Formula  Space group  Case  Method  E_vac − E_VBM [eV]
scandium nitride  -  (001) surface slab, thickness of about 9 Å, with substitution of the outermost Sc by In  LDA  4.35
1T-Sc2CCl2  P-3m1  sheet, 2 layers  LDA  6.02